First-principles data

We ran PBEsol on adsorbed atomic N on the (110) surface of W [Im-3m] (unreconstructed, with the step along [1-11], on the vicinal (5 4 -1) surface with terraces 11.6 Å wide, one N per 8.2 Å of step, with N at the step, bonded to 1 W of the step's edge and 2 W of the terrace) (remark: not checked against measurements; on a coarse k-mesh; may be a saddle) and found that its relative energy ΔE with respect to the preferred site at the step is 0.17 eV.